DFT results

compound & case & method & remark & stable charge across the gap of β-Ga2O3 [e] \\
\hline
single O vacancy in the near-interface region of an amorphous Al$_{2}$O$_{3}$/($\bar{2}$01)-oriented β-Ga$_{2}$O$_{3}$ structure & 3.1 Å from interface 1 in a-Al$_{2}$O$_{3}$, coordinated by 3 Al & HSE06 & one site in one model; shallow levels aren't counted; a lower structure may be missing & 2 \\
Si on Ga's site near the interface of amorphous SiO2 on β-Ga2O3(-201) & 2.5 Å into β-Ga$_{2}$O$_{3}$ from interface 1 & TASK & one site in one model; shallow levels aren't counted & 1 \\